DFT results

rev-vdW-DF2//r2SCAN+rVV10 gives the etch step (*Ge)2(*GeH)Ge(SH) + H2O(g) → (*Ge)2Ge(OH)(SH) + *GeH2 (H2O breaking the Ge-Ge dimer bond) on Ge(100)-(2×1) with one SH and one H on each dimer, all SH on the same side of the dimer row (at a site where one Ge atom starts bonded to S at 2.26, Ge at 2.45, Ge at 2.46, Ge at 2.50 Å, 1.28 nm² cell) (remark: not checked against measurements) a reactant adsorption energy before reaction (negative means binding) of -0.37 eV and a ΔE from the separated reactants to the product of 0.09 eV.
HSE06-D3(BJ)//r2SCAN+rVV10 predicts that the reaction N-H* + Ti(NMe2)4 → N-Ti(NMe2)3* + HNMe2 (first ligand exchange) on Si(100)-(2×1), with one NH2 and one H on each dimer, and every NH2 on the same side of the row (1.18 nm² cell) (remark: not checked against measurements) has an E_ads before reaction (negative = bound) of -0.75 eV, a final-state energy with the by-product desorbed, referenced to the isolated reactants of -0.67 eV, a reaction energy from isolated reactants to adsorbed products (before desorption) of -0.66 eV and an energy cost of releasing the product molecule from the surface into the gas phase of -0.01 eV.
rev-vdW-DF2//r2SCAN+rVV10 gives the reaction O-WCl3(OH)* + H2O → O-WCl2(OH)2* + HCl (co-reactant's ligand exchange; following O-H* + WCl5 → O-WCl4* + HCl and then O-WCl4* + H2O → O-WCl3(OH)* + HCl; the grafted W is bonded to one O and one OH of the surface) on silanol-terminated SiO2(101) in the α-cristobalite structure, αOH = 4.9 OH/nm² (single silanols only) (1.63 nm² cell) (remark: not checked against measurements) a reactant adsorption energy (negative if bound) of -1.10 eV, an energy change on going from the separated reactants to the separated products of 0.16 eV, a reaction energy from separated reactants to separated products, best site found of 0.16 eV, a reaction energy from separated reactants to adsorbed products, before desorption of -0.22 eV and an E_des (product) of 0.38 eV.
ωB97M-V//r2SCAN+rVV10 gives the reaction H2(g) + CH3* → H* + CH4(g) (exchange with a surface group; the molecule's H atom bonds to the surface group's C atom, and the rest of the molecule stays on the surface) at a surface In atom on otherwise clean InP(111)A-2×2 (a neighbouring P bears H, 1.80 nm² cell) (remark: not checked against measurements) a reactant adsorption energy (negative if bound) of -0.09 eV, an energy change on going from the separated reactants to the separated products of -0.44 eV, a reaction energy from separated reactants to adsorbed products, before desorption of -0.64 eV and an E_des (product) of 0.20 eV.
rev-vdW-DF2//r2SCAN+rVV10 gives the etch step (*N)SnF3 + HF(g) → *NH + SnF4(g) (HF breaking the last Sn-N back bond; once the site has reacted with 2 HF; Sn in place of the reacting Si atom; the site also has a dative bond to *NH; the site also has a dative bond to *NH2) on β-Si3N4(0001) with 6.0 × 10¹⁴ NH2/cm² and 6.0 × 10¹⁴ NH/cm² (1.50 nm² cell) (remark: not checked against measurements) an E_ads of the reactant (negative if bound) of -0.88 eV.
HSE06-D3(BJ)//r2SCAN+rVV10 predicts that the reaction NH3(g) + Cl* → NH2* + HCl(g) (exchange with a surface group; the molecule's H atom bonds to the surface group's Cl atom, and the rest of the molecule stays on the surface) at a surface Al atom on (11-20) face of AlN, otherwise bare (a neighbouring N bears H, 1.07 nm² cell) (remark: not checked against measurements) has an E_ads before reaction (negative = bound) of -1.85 eV and a final-state energy with the by-product desorbed, referenced to the isolated reactants of 1.01 eV.
r2SCAN+rVV10 gives the etch step *HfF + HF(g) → *HfF-F + H (on 1 O), where F is shared with Hf (HF splitting its H-F bond; once the site has reacted with 1 HF) on bare amorphous HfO2 (1.19 nm² cell) (remark: not checked against measurements; one patch of a glass that a learned potential made) a reactant adsorption energy before reaction (negative means binding) of -0.61 eV and a ΔE from the separated reactants to the product of -0.55 eV.
HSE06-D3(BJ)//r2SCAN+rVV10 predicts that the reaction O-H* + SiBr4 → O-SiBr3* + HBr (first ligand exchange) on α-Al2O3(0001) bearing 15.3 bridging OH per nm² (hydroxylated) (1.37 nm² cell) (remark: not checked against measurements) has an E_ads before reaction (negative = bound) of -0.72 eV, a final-state energy with the by-product desorbed, referenced to the isolated reactants of -0.58 eV and an overall reaction energy at the most favourable site found (isolated reactants → isolated products) of -0.72 eV.